[MACE-MPA-0 (machine-learned potential)] pyrite-type palladium diarsenide, neutral arsenic-site vacancy (VAs), 24-atom supercell, Pd-rich conditions: ΔEf = 1.23 eV
[PBE+D3(BJ)] MgZn2Te3 (space group Pmm2), neutral Zn interstitial, 24-atom cell, from the pure elements (remark: doubtful: it includes the strain energy of another functional's geometry): ΔEf = 1.62 eV
[LDA] ZnMgO₂ (space group P-3m1, trigonal), neutral oxygen-site vacancy (VO) (next to 6 Zn), relative to the pure elements, supercell of 48 atoms (remark: doubtful: it includes the strain energy of another functional's geometry): ΔEf = 5.20 eV
[PBE] CoFeSi₄ (space group R-3m, rhombohedral), neutral iron-site vacancy (VFe), relative to the pure elements, supercell of 24 atoms: ΔEf = 1.46 eV
[SevenNet-l3i5+D3(BJ) (machine-learned potential)] Cd3S2Se (space group P3m1), neutral Se vacancy, 24-atom cell, from the pure elements: ΔEf = 2.73 eV
[MACE-MPA-0 (machine-learned potential)] Si₄Ge₃C (space group P-42m, tetragonal), neutral germanium-site vacancy (VGe) (site 2 of 2), (001) biaxial strain ε = -3%, 32-atom cell, relative to the pure elements: ΔEf = 0.64 eV
[LDA] NbWO4 (space group P-6m2), neutral O vacancy (next to 3 Nb), 24-atom cell, from the pure elements (remark: doubtful: it includes the strain energy of another functional's geometry): ΔEf = 5.17 eV
[PET-OMat-S (machine-learned potential)] TiPtSi (space group Pnma), neutral Si vacancy, 24-atom cell, from the pure elements: ΔEf = 2.47 eV